Computed values

clean (100) surface of TiN, reaction Mo(C6H6)2 → C12H11Mo* + H* (by C-H scission, on the surface's metal atoms) at a full inhibitor layer of acetylacetone (enol) (bound by Hacac → C5H7O2* + ½ H2; 3.4 per nm²), less one molecule per cell,, 1.78 nm² cell / optB88-vdW//r²SCAN+rVV10 (remark: not checked against measurements; from a constrained structure, not a true saddle; its electronic state is in doubt) / activation barrier (from the adsorbed state) 3.08 eV
rock-salt MgO with 8 Be for Mg in 16 formula units, lowest arrangement found, stress-free, space group P1, pseudocubic axes a ≤ b ≤ c, single domain at 0 K and fixed strain / LDA (remark: the same calculation in r2SCAN+rVV10 missed its lab check; the rock-salt cell is probably only metastable; the rock-salt cell is far from its ideal form; r2SCAN+rVV10 misses the rise in permittivity seen in real (Be,Mg)O films) / mean static permittivity 9.23 / static permittivity along a 9.57 / static permittivity along b 9.38 / static permittivity along c 8.74